Simulation summary

α-cristobalite SiO2(101) with 4.9 single silanols per nm², reaction O-SiH2I* + N2O → O-SiHI(OH)* + N2 (oxidant's insertion; following O-H* + SiH2I2 → O-SiH2I* + HI; the grafted Si is bonded to one O of the surface), 1.63 nm² cell by transition-state theory on r2SCAN+rVV10 (remark: not checked against measurements) -> log_10 r for barrier crossing from the gas phase (r in s⁻¹ per unoccupied site, p = 1 Torr, T = 100 °C) -17.3, log_10 r for barrier crossing from the gas phase (r in s⁻¹ per unoccupied site, p = 1 Torr, T = 200 °C) -13.0, log_10 r for barrier crossing from the gas phase (r in s⁻¹ per unoccupied site, p = 1 Torr, T = 300 °C) -10.1, log_10 r for barrier crossing from the gas phase (r in s⁻¹ per unoccupied site, p = 1 Torr, T = 400 °C) -8.0, log10 k for the surface reaction of the adsorbed reactant (k in s⁻¹, 100 °C) -11.8, log10 k for the surface reaction of the adsorbed reactant (k in s⁻¹, 200 °C) -6.7